DFT-PBEsol gives the Ga_{Al}⁰ defect (site 1 of 4) in Al₄Ga₄P₇As (space group P3m1, trigonal) (48-atom cell) an average outward movement of the atoms coordinating the defect site of -0.006 Å and a maximum host-atom displacement of 0.008 Å.
DFT-PBEsol predicts that the Ti_{Nb}⁰ defect in NbTaTiC₃ (space group P3m1, trigonal) (24-atom cell) has an average outward movement of the atoms coordinating the defect site of -0.021 Å and a maximum host-atom displacement of 0.023 Å.
rVV10 gives the V_{O}⁰ defect (next to 4 Ge) in ordered Sn₀.₅Ge₀.₅O (space group P4/nmm, tetragonal) (32-atom cell) an average outward movement of the atoms coordinating the defect site of -0.004 Å and a maximum host-atom displacement of 0.049 Å.
DFT-PBE predicts that the Al_{P}⁰ defect (next to 4 In) in AlGa₂In₂P₅ (space group Cm, monoclinic) (30-atom cell) has an average outward movement of the atoms coordinating the defect site of 0.064 Å and a maximum host-atom displacement of 0.238 Å.
PBE+D3(BJ) predicts that the V_{Mo}⁰ defect in MoTaS₂Se₂ (space group P3m1, trigonal) (24-atom cell) has an average outward movement of the atoms coordinating the defect site of 0.000 Å and a maximum host-atom displacement of 0.102 Å.
DFT-PBEsol gives the V_{Te}⁰ defect (site 2 of 5) in Bi₄P₂Te₅Se (space group P3m1, trigonal) (36-atom cell) an average outward movement of the atoms coordinating the defect site of -0.211 Å and a maximum host-atom displacement of 0.239 Å.
DFT-r2SCAN predicts that the Vac_{Mo}⁰ defect (9-fold site) in Mo₈V₂Ge₃Si₃ (space group C2, monoclinic) (32-atom cell) has an average outward movement of the atoms coordinating the defect site of -0.054 Å and a maximum host-atom displacement of 0.234 Å.
DFT-PBE predicts that a neutral Cd vacancy in CdZnGe2O6 (space group R3) (40-atom cell) has an average outward movement of the atoms coordinating the defect site of -0.004 Å.
DFT-PBEsol predicts that the V_{Ti}⁰ defect in ε-dititanium nitride (24-atom cell) has an average outward movement of the atoms coordinating the defect site of 0.019 Å and a maximum host-atom displacement of 0.101 Å.
DFT-PBEsol predicts that the V_{Sb}⁰ defect in W₃Ti₃Sb₂ (space group R32, rhombohedral) (32-atom cell) has an average outward movement of the atoms coordinating the defect site of -0.061 Å and a maximum host-atom displacement of 0.234 Å.
DFT-PBEsol gives the V_{Al}⁰ defect in Al₂Zr₄CN (space group P3̄m1, trigonal) (32-atom cell) an average outward movement of the atoms coordinating the defect site of -0.011 Å and a maximum host-atom displacement of 0.097 Å.
DFT-r2SCAN gives the V_{Zr}⁰ defect in perovskite barium zirconium sulfide (space group Pnma, orthorhombic) (40-atom cell) an average outward movement of the atoms coordinating the defect site of -0.268 Å and a maximum host-atom displacement of 1.881 Å.
DFT-PBEsol gives the V_{Cd}⁰ defect in B1 cadmium sulfide (32-atom cell) an average outward movement of the atoms coordinating the defect site of 0.127 Å and a maximum host-atom displacement of 0.127 Å.
DFT-PBE predicts that the Sn_{Ti}⁰ defect in half-Heusler titanium nickel tin (24-atom cell) has an average outward movement of the atoms coordinating the defect site of 0.034 Å and a maximum host-atom displacement of 0.057 Å.
DFT-PBE gives the V_{Sb}⁰ defect in AlGaPSb (space group Pmm2, orthorhombic) (32-atom cell) an average outward movement of the atoms coordinating the defect site of -0.447 Å and a maximum host-atom displacement of 0.669 Å.
DFT-PBEsol predicts that the V_{Ge}⁰ defect in TiHfGe₂O₈ (space group Immm, orthorhombic) (36-atom cell) has an average outward movement of the atoms coordinating the defect site of 0.207 Å and a maximum host-atom displacement of 0.492 Å.
rev-vdW-DF2 gives the V_{Te}⁰ defect (site 3 of 4) in ordered W₀.₅Mo₀.₅Te₂ (space group P3̄m1, trigonal) (36-atom cell) an average outward movement of the atoms coordinating the defect site of -0.234 Å and a maximum host-atom displacement of 0.271 Å.
PBE+D3(BJ) gives the V_{Bi}⁰ defect (site 4 of 4) in InBi₄SbTe₉ (space group P1, triclinic) (30-atom cell) an average outward movement of the atoms coordinating the defect site of -0.033 Å and a maximum host-atom displacement of 0.508 Å.
DFT (LDA) gives the Rh_{Al}⁰ defect (next to 2 Ir and 6 Rh) in Al₃Rh₂Ir (space group Cmmm, orthorhombic) (24-atom cell) an average outward movement of the atoms coordinating the defect site of 0.055 Å and a maximum host-atom displacement of 0.068 Å.
PBE+D3(BJ) predicts that the V_{Te}⁰ defect (site 1 of 4) in HfSTe (space group P3m1, trigonal) (36-atom cell) has an average outward movement of the atoms coordinating the defect site of 0.228 Å and a maximum host-atom displacement of 0.241 Å.
DFT-PBE gives the V_{Ga}⁰ defect in CuPt-ordered Al₀.₅Ga₀.₅As (space group R3m, rhombohedral) (28-atom cell) an average outward movement of the atoms coordinating the defect site of -0.190 Å and a maximum host-atom displacement of 0.234 Å.
DFT-PBE predicts that the V_{Sc}⁰ defect (12-fold site) in ScBAs₂ (space group Cm, monoclinic) (36-atom cell) has an average outward movement of the atoms coordinating the defect site of 0.019 Å and a maximum host-atom displacement of 0.157 Å.
DFT-PBEsol predicts that a neutral O vacancy in Ge2N2O (space group Cmc21) (30-atom cell) has an average outward movement of the atoms coordinating the defect site of -0.265 Å and a maximum host-atom displacement of 0.300 Å.
rVV10 gives the Vac_{Sn}⁰ defect in SnVTe₄ (space group P2/m, monoclinic) (24-atom cell) an average outward movement of the atoms coordinating the defect site of -0.271 Å and a maximum host-atom displacement of 0.610 Å.
rev-vdW-DF2 predicts that a neutral Se vacancy (site 3 of 3) in W2Se3Te (space group P-1) (24-atom cell) has an average outward movement of the atoms coordinating the defect site of -0.098 Å and a maximum host-atom displacement of 0.118 Å.
DFT-PBEsol gives the V_{Ag}⁰ defect in silver indium sulfide (AgInS₂) (space group Fdd2, orthorhombic) (under -1% of biaxial strain in the (110) plane, 32-atom cell) an average outward movement of the atoms coordinating the defect site of -0.161 Å and a maximum host-atom displacement of 0.192 Å.
DFT-PBEsol gives the V_{O}⁰ defect in iridium oxide (IrO₂) (space group P4₂/mnm, tetragonal) (24-atom cell) an average outward movement of the atoms coordinating the defect site of -0.130 Å and a maximum host-atom displacement of 0.204 Å.
DFT-PBEsol predicts that the Al_{Ga}⁰ defect (site 1 of 2) in AlGa₂InSb₄ (space group Pmm2, orthorhombic) (under -2.25% of biaxial strain in the (100) plane ({100} on the underlying tetragonal axes), 32-atom cell) has an average outward movement of the atoms coordinating the defect site of 0.015 Å and a maximum host-atom displacement of 0.016 Å.
DFT-PBEsol gives the V_{Mg}⁰ defect (site 1 of 2) in SnMg₂GeO₆ (space group R3, rhombohedral) (40-atom cell) an average outward movement of the atoms coordinating the defect site of 0.141 Å and a maximum host-atom displacement of 0.269 Å.
DFT-PBEsol gives a neutral Ru-on-Al antisite in RuCuAl4 (space group P4/mmm) (24-atom cell) an average outward movement of the atoms coordinating the defect site of -0.162 Å and a maximum host-atom displacement of 0.557 Å.
DFT-PBEsol predicts that the V_{Au}⁰ defect in face-centered cubic gold (27-atom cell) has an average outward movement of the atoms coordinating the defect site of -0.050 Å and a maximum host-atom displacement of 0.050 Å.
DFT-PBE gives a neutral Li vacancy (site 1 of 2) in Li2TaNbO6 (space group R3) (40-atom cell) an average outward movement of the atoms coordinating the defect site of 0.088 Å and a maximum host-atom displacement of 0.212 Å.